Computed values

C8H12O8Si (P-421c) was studied in r2SCAN+rVV10 shifted to the HSE06 gap, where its ordinary-ray index of refraction at a wavelength of 589 nm equals 1.52 and its n (E ∥ c, λ = 589 nm) equals 1.62. Within DFT (r2SCAN), trigonal Pt2HfO6 (P-31m, No. 162) is found to have a mh* (ab plane) of 4.2 m0 and a c-axis hole effective mass of 2.6 m0. tetragonal LaIrPN (P4/nmm, No. 129) was studied in hybrid DFT (HSE06), where its bandgap calculated with spin–orbit coupling (SOC) equals 0.00 eV. Within DFT (r2SCAN), orthorhombic CoRh3 (Imm2, No. 44) is found to have a Co 3d contribution to N(EF) in states per eV per Co atom of 0.99 and a Rh 4d contribution to N(EF) in states per eV per Rh atom of 0.96. Within DFT (r2SCAN), Mo5Re24 (I-43m) is found to have a lightness in the CIE L*a*b* color space of 82, a redness (a*) of 0.00, a CIELAB b* (+ yellow, − blue) of 3 and a C* of 3. hexagonal CaRh6As4 (P-6m2, No. 187) was studied in DFT (r2SCAN), where its real dielectric function ε1(633 nm) equals 6.4 and its ε2 at 633 nm equals 20. Within r2SCAN+rVV10, hexagonal SrNb3Se6 (P63/mcm, No. 193) is found to have a bare intraband plasma frequency ħω_p of 1.94 eV, a smallest eigenvalue of the unscreened plasma frequency tensor of 1.18 eV, a position of the lowest plasmon resonance of 0.67 eV, a spectral width of the transmission window above the plasmon of 1.03 eV, a solar absorptance αs (opaque) of 69 % and a luminous transmittance of a 10 nm thick film of 37 %. The 193Ir Mössbauer spectrum of W2Ru5Ir (Amm2) was studied in DFT (r2SCAN), where its δ(Ir) relative to metallic Ir equals 1.18 mm/s. Within DFT (r2SCAN), anatase-type tin dioxide (I41/amd, No. 141) is found to have a per-atom electron population of the occupied Sn(5s) states of 0.6, a centroid of the occupied Sn 5s PDOS (E_VBM = 0) of -6.15 eV, a per-atom electron population of the occupied Sn(5p) states of 0.9, a centroid of the occupied Sn 5p PDOS (E_VBM = 0) of -3.34 eV, a per-atom electron population of the occupied O(2p) states of 5.0 and a centroid of the occupied O 2p PDOS (E_VBM = 0) of -1.93 eV. Within r2SCAN+U, rhombohedral InCrF6 (R-3, No. 148) is found to have a Curie temperature of 2.9 K, a mean-field transition temperature TMF of 3.6 K, a θCW of 3.6 K, a magnon bandwidth W of 0.86 meV, a spin-wave stiffness constant D of 2.8 meV Å² and an exchange stiffness of 0.03 pJ/m. orthorhombic Ca4CoSn8 (Pmm2, No. 25) was studied in DFT (r2SCAN), where its mean atomic volume equals 26.1 Å³ per atom. Within DFT (r2SCAN), hexagonal Ti5CuSb3 (P63/mcm, No. 193) is found to have a real dielectric function ε1(633 nm) of -1.2 and an ε2 at 633 nm of 17. Within r2SCAN+rVV10, monoclinic C24H26Cl14N4Si (C2/m, No. 12) is found to have a distance to the convex hull of 312 meV/atom, an energy of cohesion of 4.35 eV per atom and a theoretical density of 1.62 g/cm3. MnTcO4Br (C2/m) was studied in r2SCAN+U, where its net magnetization equals 0.00 μB per atom. Within DFT (r2SCAN), orthorhombic ScZr2Ni4Ge4 (Immm, No. 71) (remark: metallic, and in good metals electrons carry most of the heat) is found to have a B/G of 1.71, a longitudinal sound velocity of 6.05 km s⁻¹, a transverse sound velocity of 3.47 km s⁻¹, an average sound velocity of 3.85 km s⁻¹, a Debye temperature TD of 465 K and an amorphous limit of the lattice thermal conductivity of 1.2 W/m·K. monoclinic C16H13BrOS (Cc, No. 9) was studied in r2SCAN+rVV10, where its me* equals 5.90 m0.